Computed values

r2SCAN on r2SCAN+rVV10 geometries predicts that an O atom (in a molecule with no bond to the surface; bonded to C; accepting 2 H bonds from O) of intact adsorbed butanal on amorphous SiO2 with 4.1 OH per nm² (coverage 0.69 per nm²) (remark: one small patch, and a learned potential made the glass; the surface is metastable, as it has a lower form; at best metastable, as a reacted form is lower) has a Bader charge of O (ground state) of -1.19 e, a Bader charge of O (with the core hole, counting its charge) of -0.69 e and an adsorbate's gain of Bader electrons with the core hole (which overstates the charge transfer) of 0.10.